crystal; space group; case; theory; remark; surface energy [J/m2]
Ca2Pd3Sb2; No. 12; (100) face, 9.9 Å thick film; HISS; doubtful: it includes the strain energy of another functional's geometry; 0.76
PdAg4Zn5; P4/mmm; (101) surface, 12.1 Å film; r²SCAN+SOC; -; 1.23
Ga4AlN2P3; No. 160; (11-20) face, 5.4 Å thick film; SCAN+rVV10; doubtful: it includes the strain energy of another functional's geometry; 0.91
Hf3NbCN2; No. 44; (010) face, 9.0 Å thick film; r²SCAN+SOC; doubtful: it includes the strain energy of another functional's geometry; 1.60